Simulation summary

## Ni7Co2, (11-20)-oriented film, around 8 Å thick, {211} surface in the parent cubic setting
GGA-PBEsol results
DOS near E_F (about ±0.2 eV): 1.325 states/eV per atom
degree of spin polarisation around E_F: -73.49 %
maximum local spin moment: 1.833 Bohr magnetons

## (10-10) Ni2Ti surface in #194, 4.1 Å slab
HSE03 results
DOS near E_F (about ±0.2 eV): 0.983 states/eV per atom